Simulation summary

When gaseous VPhCl3 (name: trichloro(phenyl)vanadium) is calculated with binary-encounter-Bethe (BEB) theory on G0W0 levels//ωB97X-D3(BJ) (remark: not checked against measurements), the maximum total electron ionization cross section σ_max is 27.4 Å² and the electron energy at the ionization cross section maximum is 72 eV.

When the ionization of [Mg(C3H2O4)(H2O)4] in water to its conjugate base [Mg(C3H2O4)(OH)(H2O)3]⁻ and H⁺ (ligand, in any protonation state: malonate) is calculated with r2SCAN-D4/SMD//B3LYP-D4 with 12 explicit outer waters (remark: the same calculation in ωB97M-V/SMD missed its lab check; the method's mean absolute error on like measurements is 2.6 log units), the pKa (25 °C) is 7.5.